DFT results

| Compound | Symmetry | Case | Functional | Remark | min. Ba-F distance at max. stress (neighbors defined at zero strain) [Å] | Maximum Ba–F bond length at peak stress (bonds as defined in the unstrained crystal) [Å] | d<sub>min</sub>(F–F) at peak stress (neighbor pairs of the unstrained lattice) [Å] | Maximum F-F distance at maximum stress among pairs that are neighbors at zero strain [Å] |
|---|---|---|---|---|---|---|---|---|
| cubic BaF<sub>2</sub> | Fm-3m, no. 225 | CaF2-type, under uniaxial tensile stress along [110] | DFT-r2SCAN | past the first instability in r2SCAN | 2.59 | 3.09 | 2.87 | 3.44 |